First-principles data

r2SCAN+rVV10 run on tetragonal (P42/nmc) HfO₂:Cd with Cd at a cation-site fraction of 9.38% and compensating V_O at an O-site fraction of 4.69%, stress-free, Hf₂₉Cd₃O₆₁ SQS supercell, one configuration (remark: the tetragonal cell is distorted, and is tetragonal only on average) finished: effective coordination number around Cd = 5.6, mean bond length at Cd sites = 2.281 Å, effective coordination number around Hf = 6.6, mean bond length at Hf sites = 2.131 Å, effective coordination number around O = 3.4, mean bond length at O sites = 2.140 Å